According to LAK on r²SCAN geometries, an O atom (bonded to 2 In and 1 Zn; 3.81 Å from the defect) at an O vacancy holding two H (charge +2; as one H on metal and a hydroxyl; the missing O was bonded to 2 In, 1 Ga and 1 Zn; nearest metals Ga at 1.9 Å, In at 2.2 Å, In at 2.6 Å, Zn at 2.6 Å and Zn at 3.5 Å) in underdense amorphous InGaZnO4 of density 4.75 g/cm³ (remark: such values missed their lab check; a learned potential made the glass) has a C_Q (e²qQ/h) of ¹⁷O of 4.64 MHz.